Computed values

Q: What does r²SCAN give for Cu$_{2}$Au$_{4}$ZnIn (space group R$\bar{3}$m, no. 166)?
A: The number of 5s electrons per indium atom in filled states is 1.3, the centroid of the occupied In 5s PDOS (E$_{F}$ = 0) is -6.59 eV, the number of 5p electrons per indium atom in filled states is 2.7 and the centroid of the occupied In 5p PDOS (E$_{F}$ = 0) is -4.09 eV.